DFT results

* β-silicon nitride, Sn-on-Si substitution, -2 charge state, Sn relaxes to an interstitial-like position next to the vacated site: PBEsol (partly with r2SCAN force constants) + T-matrix (remark: not checked against measurements; the defect's scattering is probably a little low; a charged defect's resonance can depend on the cell's size; this method makes the pure crystal's conductivity far too high) lowest resonant phonon-scattering frequency (sharp or broad, from the scattering phase shifts) 3.0 THz
* c-silicon, substitutional Hf dopant, charge state 0, optimized geometry with off-center Hf: PBEsol (partly with r2SCAN force constants) + T-matrix (remark: not checked against measurements; from a small supercell, whose images affect the defect strongly) lowest resonant phonon-scattering frequency (sharp or broad, from the scattering phase shifts) 1.7 THz
* rock-salt magnesium oxide, N-on-O substitution, electrically neutral, paramagnetic with 1 unpaired e⁻: HSE06 (partly with r2SCAN force constants) + T-matrix (remark: not checked against measurements; leaves out scattering by the defect's spin or reorientation; the change in the bonds probably reaches beyond the atoms calculated) lowest resonant phonon-scattering frequency (sharp or broad, from the scattering phase shifts) 11 THz
* w-aluminum nitride, C-on-Al substitution, charge state +1: PBEsol (partly with r2SCAN force constants) + T-matrix (remark: not checked against measurements; the defect's scattering is probably a little low; a charged defect's resonance can depend on the cell's size) lowest resonant phonon-scattering frequency (sharp or broad, from the scattering phase shifts) 9.4 THz
* 4H-silicon carbide, Sc-on-C substitution, 4H, h C site, q=+3, 2 unpaired electrons, Sc off-site, akin to an interstitial beside a vacancy: r2SCAN + T-matrix (remark: not checked against measurements; the defect's scattering is probably a little low; a charged defect's resonance can depend on the cell's size; leaves out scattering by the defect's spin or reorientation) lowest resonant phonon-scattering frequency (sharp or broad, from the scattering phase shifts) 4.7 THz
* monoclinic hafnium oxide, Mo-on-Hf substitution, charge state +2: r2SCAN + T-matrix (remark: not checked against measurements; the defect's scattering is probably a little low; a charged defect's resonance can depend on the cell's size; the host's anharmonic force constants fit less well than usual) lowest resonant phonon-scattering frequency (sharp or broad, from the scattering phase shifts) 6.1 THz
* B3 aluminum phosphide, interstitial Ni atom, charge-neutral: PBEsol (partly with r2SCAN force constants) + T-matrix (remark: not checked against measurements) lowest resonant phonon-scattering frequency (sharp or broad, from the scattering phase shifts) 1.8 THz
* rutile tin dioxide (P4_2/mnm), Cl-on-O substitution, charge state +1: HSE06 (partly with r2SCAN force constants) + T-matrix (remark: not checked against measurements; the defect's scattering is probably a little low; a charged defect's resonance can depend on the cell's size; rough, as an atom is too loosely held to be harmonic) lowest resonant phonon-scattering frequency (sharp or broad, from the scattering phase shifts) 0.14 THz
* wurtzite GaN (P63mc), P on N's site, neutral: r2SCAN + T-matrix (remark: not checked against measurements) lowest resonant phonon-scattering frequency (sharp or broad, from the scattering phase shifts) 4.2 THz
* cubic diamond (carbon), interstitial F atom, charge state -1: PBEsol (partly with r2SCAN force constants) + T-matrix (remark: not checked against measurements; from a small supercell, whose images affect the defect strongly; rough, as an atom is too loosely held to be harmonic) lowest resonant phonon-scattering frequency (sharp or broad, from the scattering phase shifts) 3.3 THz
* rhombohedral indium gallium zinc oxide (R3m), Fe-on-In substitution, ordered structure, charge state +1, 4 unpaired electrons: PBEsol (partly with r2SCAN force constants) + T-matrix (remark: not checked against measurements; the defect's scattering is probably a little low; a charged defect's resonance can depend on the cell's size; leaves out scattering by the defect's spin or reorientation; the change in the bonds probably reaches beyond the atoms calculated; the real, disordered material conducts heat much less well) lowest resonant phonon-scattering frequency (sharp or broad, from the scattering phase shifts) 2.1 THz
* zinc-blende boron phosphide, Sn-on-P substitution, charge state -1: HSE06 (partly with r2SCAN force constants) + T-matrix (remark: not checked against measurements) lowest resonant phonon-scattering frequency (sharp or broad, from the scattering phase shifts) 4.4 THz
* wurtzite zinc oxide, Si-on-Zn substitution, charge state +2: HSE06 (partly with r2SCAN force constants) + T-matrix (remark: not checked against measurements; the defect's scattering is probably a little low; a charged defect's resonance can depend on the cell's size) lowest resonant phonon-scattering frequency (sharp or broad, from the scattering phase shifts) 2.8 THz
* β-gallium oxide (C2/m), N-on-O substitution, threefold-coordinated O site (two tetrahedral Ga neighbors), +1 charge state, N relaxed off-site: r2SCAN + T-matrix (remark: not checked against measurements; the defect's scattering is probably a little low; a charged defect's resonance can depend on the cell's size) lowest resonant phonon-scattering frequency (sharp or broad, from the scattering phase shifts) 4.1 THz